## gas-phase dissociative electron attachment e⁻ + VHEt3 → VEt3 + H⁻
r2SCAN-D4//ωB97X-D3(BJ) results
remark: not checked against measurements
thermochemical threshold energy at 0 K: 1.60 eV

## solid Cd(C6H16N2)(hfac)2 (C6H16N2 has SMILES CCN(CC)CCN), molecular crystal, space group Pbca, 8 formula units per primitive cell, an ordered model of a disordered crystal
r2SCAN-D4//rev-vdW-DF2 results
remark: the same calculation in rev-vdW-DF2 missed its lab check on differences between like compounds
static sublimation energy (no vibrations): 154.7 kJ/mol
sublimation enthalpy at 298 K (estimated as the static energy minus 2RT): 149.7 kJ/mol
D4 dispersion part of the static sublimation energy: 77.5 kJ/mol

## (21$\bar{3}$1) twin in hcp Ti
RPBE results
remark: the same calculation in r2SCAN missed its lab check; may depend on the cell's size; the boundary is a wide layer
grain boundary energy: 0.645 J/m²

## O vacancy near the amorphous SiO$_{2}$/β-Ga$_{2}$O$_{3}$($\bar{2}$01) interface, 5.8 Å into the amorphous SiO2 from interface 2, at a site bonded to 2 Si, Fermi level at the VBM of β-Ga2O3, against O2 molecules
HISS results
remark: one site in one model; not converged with the cell's size; not checked against measurements
formation energy (charge +2): -0.52 eV
formation energy (charge +1): 3.72 eV